Simulation summary

α-cristobalite SiO₂(101) surface with 4.9 single silanol groups per nm², C atom (in C7H19HfN2O; bonded to 3 H and N; 3.9 Å above the adsorbate-free surface's top heavy atom) of the adsorbed product of the step O-Hf(NEtMe)3* + MeOH → O-Hf(NEtMe)2(OMe)* + HNEtMe (earlier: Hf(NEtMe)4 binds at O-H and loses NEtMe as HNEtMe), surface concentration Γ = 0.61 nm⁻² / PBEsol ΔSCF on r2SCAN+rVV10 geometries (remark: its lab check passed, but had no case like this; the product may have lower forms) / carbon 1s ionisation energy referred to the adsorbate-free surface's vacuum level after calibration against a single measured line 290.55 eV